Computed values

amorphous gallium zinc oxide with an atomic Ga:Zn ratio of 1:2, Ga atom (neighbours O at 1.84, 1.85 and 1.89 Å; nearest metal Zn at 2.61 Å; 1.78 Å from the defect) with the most spin in its sphere at an O vacancy (charge +1; the missing O was bonded to 1 Ga and 2 Zn; nearest metals Zn at 1.6 Å, Ga at 1.8 Å, Zn at 2.4 Å, Ga at 3.2 Å and Zn at 3.4 Å)
functional: LAK on r2SCAN geometries
remark: a learned potential made the glass; this form is never the stable one in HSE06
atomic s spin population ρs in the PAW sphere: 0.072 electrons
np↑ − np↓ within the atomic PAW sphere: 0.092 electrons
d-orbital spin population in the atom's PAW sphere: 0.010 electrons

rearranged form of bare β-Ga2O3(010), after replacing 5.1 O per nm² by S, reaction O(surface) + 1/2 S2(g) → S(surface) + 1/2 O2(g), 1.37 nm² cell
functional: HSE06//r2SCAN+rVV10
remark: not checked against measurements
average reaction energy from zero to this coverage: 0.68 eV

Y interstitial in a-SiO2, charge q = +3, EF − E_VBM = Eg/2, mean of the per-cell minimum-energy sites
functional: PBEsol on r2SCAN geometries
remark: not checked against measurements; a learned potential made the glass
solution energy relative to bulk Y: 0.79 eV
formation energy with μ_Y set to the energy of an isolated Y atom: -3.83 eV

GaN(10-10), with one NH2 on each top Ga and one H on each top N, etch step *NH + HCl(g) → Cl (on 1 Ga) + *NH-H (HCl splitting its H-Cl bond), 0.99 nm² cell
functional: r2SCAN+rVV10
remark: the saddle covers only a later part of the step
zero-point correction to the activation barrier (from the start of the path): 0.03 eV
ΔE_ZPE of the transition state vs. separated reactants: 0.15 eV

reaction CF3OO(g) → CF3(g) + O2(g), parent molecule: trifluoromethylperoxyl radical
functional: PBE0-D3(BJ)//ωB97X-D3(BJ)
remark: not checked against measurements
bond dissociation energy at 0 K: 1.51 eV

a Si dangling bond (backed by three Si) near the interface of HfO2/SiO2 on Si(001) (model 2), 0.6 Å into the Si from interface 1, the upper (001) face of Si against SiO2, total charge 0, reaction: Si• + H2 → Si-H + H
functional: LC-ωPBE + transition-state theory with a kT/h prefactor
remark: one path at one site in one model; the same calculation in HSE06 missed its lab check
log10 of the zero-point-energy-corrected forward reaction frequency in Hz (s⁻¹) at 125 °C: 0.9
log10 of the zero-point-energy-corrected forward reaction frequency in Hz (s⁻¹) at 400 °C: 6.0

carbon (space group Fd-3m), (111) CTB, 2% biaxial tensile strain in the plane
functional: LDA on r2SCAN geometries
remark: not checked against measurements
planar fault energy: 169 mJ/m²

wurtzite GaN containing 8.33 at.% lutetium relative to total cations, σ = 0, single SQS configuration, Ga44Lu4N48
functional: LDA
remark: not checked against measurements
squared thickness-mode coupling factor k_t²: 3.1 %

amorphous multicomponent oxide with In, Ga and Zn cations in a mole ratio of 1:2:1, Ga atom (bonded to 4 O; 3.60 Å from the defect) at interstitial H (charge -1; as H on metal; nearest metals Zn at 1.6 Å, In at 2.2 Å, Ga at 2.2 Å, Ga at 3.3 Å and Zn at 3.6 Å)
functional: r²SCAN
remark: such values missed their lab check; a learned potential made the glass; usually not the lowest form at this charge; includes a lasting rearrangement of the glass
gallium-71 quadrupolar coupling C_Q: -18.0 MHz
ηQ: 0.66

amorphous In-Ga-Zn oxide (In:Ga:Zn = 2:1:1), Ga atom (bonded to 5 O at 1.90 to 1.99 Å), defect-free, quenched sample 2
functional: r²SCAN
remark: such values missed their lab check; a learned potential made the glass
gallium-71 quadrupolar coupling C_Q: 11.4 MHz
ηQ: 0.76

non-crystalline HfO2 with 6.7 surface OH groups per square nanometer, reaction BCl3 → BCl2* + Cl*, at a gas pressure of 10 Pa, in a 1.19 nm² simulation cell
functional: transition-state theory on HSE06-D3(BJ)//r2SCAN+rVV10
remark: r2SCAN+rVV10 missed its lab check on sticking probabilities; includes a surface proton's move; one patch of a glass that a learned potential made; other bonds change too
log10[k(250 °C)/s⁻¹] for the adsorbed precursor state reacting: 11.5

Al2Ti (space group Cmmm), with the a axis shorter than b
functional: TASK
remark: not checked against measurements
ballistic conductance per unit area across the (111) plane: 0.416 ×10¹⁵ S/m²
average Sharvin conductance per unit area over all plane orientations: 0.399 ×10¹⁵ S/m²

rutile tin(IV) oxide, K_Sn defect, best-case growth conditions for incorporation, μ_K = -2.36 eV and μ_Sn = -3.41 eV with the elemental standard states as zero
functional: r2SCAN with HSE06 band edges + a polaron self-interaction correction
remark: not checked against measurements
formation energy E_f of the defect with charge -2 for a Fermi level at the top of the valence band: 11.30 eV
midgap formation energy: 8.45 eV

elemental silicon-I, In_Si defect, charge 0, spin 1/2, about Cs symmetry, nucleus: Si with 3 Si at 2.33 Å and 1 In at 2.60 Å, with the most spin
functional: HSE
remark: the cell is far too small for this state; the isotropic part lacks core polarization
²⁹Si A-tensor principal component of least magnitude: -3.91 MHz
²⁹Si hyperfine parameter A2 (principal values ordered by magnitude): -4.05 MHz
largest-magnitude principal component of A(²⁹Si): -67.2 MHz

gaseous Ru(acac)(CO)⁺, singlet, cation of: (acetylacetonato)(carbonyl)ruthenium
functional: ωB97X-D3(BJ)
Ru–O interatomic distance (central atom to ligand): 1.917 Å
Ru–C interatomic distance (central atom to ligand): 1.834 Å
bond angle ∠(C–Ru–O): 95 degrees
angle O-Ru-O: 98 degrees

B3-type AlN with cation-site occupancies of 16.7% Zn and 16.7% Ti, σ = 0, single SQS configuration, Al32Zn8Ti8N48
functional: LDA
remark: not checked against measurements
total energy difference with respect to the wurtzite phase: 17.4 meV per formula unit

reaction SiOC(CH3)(CHC(CH3)(O))* → acac* + Si* on Ru/Si-terminated CsCl-type RuSi(110), acac: acetylacetonate
functional: rev-vdW-DF2
remark: not checked against measurements
ΔE of reaction with adsorbates at infinite separation: 0.42 eV

pair of bare Ir(111) and, as its reference, amorphous SiO2 with 4.1 OH/nm², initial uptake of MoCl5 with no inhibitor, P_prec = 10 Pa
functional: transition-state theory on optB88-vdW//r2SCAN+rVV10 (no better than guessing on published processes)
remark: r2SCAN+rVV10 missed its lab check on sticking probabilities; first steps on ideal surfaces, not a film's selectivity; one patch of a glass that a learned potential made; the slab has a lower form; this approach missed its lab check on selectivity; uptake on Ir(111) may be too high; uptake on SiO2 may be too low
lg of the substrate-to-substrate uptake rate ratio, Ir(111) divided by SiO2, T = 250 °C: 0.0
lg of the substrate-to-substrate uptake rate ratio, Ir(111) divided by SiO2, T = 400 °C: 0.4
lg of the substrate-to-substrate uptake rate ratio, Ir(111) divided by SiO2, T = 550 °C: 1.0

nickel monoaluminide (space group Pm-3m), migration of the fluorine interstitial
functional: RPBE on rescaled r2SCAN geometries
remark: not checked against measurements
migration barrier for 3D diffusion without ZPE correction: 0.29 eV
migration energy Em for three-dimensional diffusion including r2SCAN ZPE: 0.28 eV

amorphous multicomponent oxide with In, Ga and Zn cations in a mole ratio of 3:2:1, Ga atom (neighbours O at 1.83 and 1.83 Å; H at 1.76 Å; nearest metal Zn at 2.81 Å; 1.76 Å from the defect) with the most spin in its sphere at an O vacancy holding one H (charge 0; as H on metal; the missing O was bonded to 2 In and 1 Ga; nearest metals Ga at 1.9 Å, In at 2.0 Å, In at 2.3 Å, Ga at 3.3 Å and Zn at 3.4 Å)
functional: HSE06 on r2SCAN geometries
remark: not checked against measurements; a learned potential made the glass; it may ionize in a larger cell; this method's Ga and In couplings were 30 to 70% too small in two measured radicals; the isotropic part lacks core polarization; this form is never the stable one in HSE06
⁶⁹Ga isotropic hyperfine coupling constant: 3152 MHz
⁶⁹Ga hyperfine tensor principal component with the smallest absolute value: 3072 MHz
intermediate-magnitude principal value of the ⁶⁹Ga hyperfine tensor: 3078 MHz
principal ⁶⁹Ga hyperfine coupling constant of largest magnitude: 3306 MHz

Cu2O(100) with 5.6 bridging OH per nm² (a model of copper's native oxide), HfCl4 adsorbed on a full inhibitor layer of (dimethylamino)trimethylsilane (bound by SiMe3(NMe2) + H* → SiC3H9* + C2H7N; 2.8 per nm²), less one molecule per cell,, 1.43 nm² cell
functional: r2SCAN+rVV10
remark: not checked against measurements; includes a rearrangement of the surface
ΔE_ads for the molecularly adsorbed state (negative = stable): -1.72 eV

aqueous Ga(OH)2(H2O)-SbH2 + HF reaction (Ga–Sb cleavage, GaSb cluster model), 3 additional explicit water molecules, 1 M etchant, pathway in which the metal first binds the incoming group
functional: PBE0-D3(BJ)/SMD//B3LYP-D4
remark: this method missed its lab check; the metal has fewer neighbors than in many solids, so may react far more easily than its film; the metal may hold too few waters; ωB97M-V's barriers on metals are below measured ones
maximum Gibbs energy rise from the reactants or any minimum to a later transition state at 25 °C: 106.8 kJ mol⁻¹
log10 k (Eyring, per bond, k in s⁻¹, 25 °C, 1 M etchant): -5.9

gas-phase reaction SnMe3(NH2) → SnMe2(NH2) + Me
functional: PBE0-D3(BJ)
bond dissociation enthalpy at 298 K: 271.5 kJ mol⁻¹
ΔS_rxn at 298 K and 1 bar: 151 J/(mol K)

the reaction PH3* → PH2* + H* on Si-terminated IrSi(011) (axes b < a < c)
functional: r2SCAN+rVV10//rev-vdW-DF2
remark: not checked against measurements
ΔE of reaction with adsorbates at infinite separation: -0.74 eV

amorphous HfO2 film on a monolayer of WSe2, Se atom (bonded to 3 W at 2.49 to 2.54 Å; 3.1 Å from the defect's centre; 1.7 Å into the monolayer WSe2 from the interface) at a Se vacancy (charge 0; 1.6 Å into the monolayer WSe2 from the interface) in a stack
functional: PBEsol ΔSCF on HSE06+D3(BJ) geometries
remark: atoms' shifts narrowly missed their lab check; one small model of the interface
Se 3d chemical shift relative to the same atom in the absence of the defect: -0.02 eV
initial-state part of the defect-induced Se 3d BE shift (same atom, with vs. without the defect): 0.00 eV
ΔEB^final(Se 3d), screening term only, vs. the same atom without the defect: -0.02 eV

Si0.5Ge0.5(100)-(2×1), one H per dimer atom, with 1.6 H per nm² then replaced by Br, periodic surface cell, 1.23 nm² in area
functional: r2SCAN+rVV10
remark: one random arrangement of the alloy
mean atoms-in-molecules (AIM) charge by Bader partitioning for added Br with Si coordination number 1: -0.70 e
mean Br-Si bond length for added bromine bonded to 1 Si: 2.250 Å

amorphous multicomponent oxide with In, Ga and Zn cations in a mole ratio of 4:1:1, 13 O atoms (those within 4 Å of the defect) at an O vacancy (charge +2; the missing O was bonded to 3 In and 1 Zn; nearest metals Zn at 2.1 Å, In at 2.4 Å, In at 2.7 Å, In at 2.8 Å and Ga at 3.2 Å)
functional: r²SCAN
remark: not checked against measurements; a learned potential made the glass; includes a lasting rearrangement of the glass; without the cell's charged background, about 0.2 eV higher per unit of positive charge
mean initial-state O 1s core-level shift (CLS) in binding energy vs. the same atoms without the defect: 0.17 eV

SiH4 adsorbed on the α-quartz SiO2(0001) surface bearing 9.7 F atoms per nm², non-dissociative adsorption, θ = 0.70 nm⁻²
functional: r2SCAN+rVV10
net Bader charge of the adsorbate: 0.02 e
vacuum level shift upon adsorption: -0.02 eV

the aqueous conversion of [MoO2(C6H5O2)2] (distorted octahedral, singlet, ligand bound by 2 phenolic O and 2 phenolic OH, protonated at coordinated phenolic O ×2) to [MoO(C6H4O2)(C6H5O2)(OH)] (octahedral, singlet, ligand bound by 3 phenolic O and 1 phenolic OH, protonated at coordinated phenolic O), balanced by liquid water; ligand, in any protonation state: catecholate
functional: r2SCAN-D4/SMD//B3LYP-D4 with no outer waters
remark: not checked against measurements
standard free energy change ΔG° at 25 °C: -15.4 kJ mol⁻¹

copper dialuminide (space group I4/mcm), Mo_Cu defect
functional: PBEsol on r2SCAN geometries
remark: not checked against measurements
dissolution energy of Mo with elemental bulk Mo and Cu as reference states: 1.26 eV

amorphous In-Ga-Zn oxide (In:Ga:Zn = 1:1:2), O vacancy (charge +1; the missing O was bonded to 2 In, 1 Ga and 1 Zn; nearest metals Ga at 1.9 Å, In at 2.1 Å, Zn at 2.5 Å, In at 2.7 Å and Ga at 3.0 Å)
functional: r²SCAN
remark: not checked against measurements; a learned potential made the glass; this form is never the stable one in HSE06
standard deviation of the full EPR spectrum due to In, Ga and H hyperfine splittings: 95.1 mT
standard deviation of the complete electron paramagnetic resonance line shape from hyperfine coupling to all indium, gallium and hydrogen nuclei but the single largest contributor: 46.0 mT
spin PR (fraction of the ~160-atom supercell): 0.076

adsorbate-free Al (111) facet, O atom (bonded to 3 Al of the surface) of the adsorbed product of the step MoO2Cl2 → MoOCl2* + O*, at a coverage of 0.91/nm²
functional: PBEsol ΔSCF on r2SCAN+rVV10 geometries
remark: not checked against measurements; the product may have lower forms
chemical shift of the oxygen 1s binding energy relative to oxygen bonded to molybdenum in MoO2Cl2 vapour, corrected by adding the work function of the adsorbate-free surface: -3.21 eV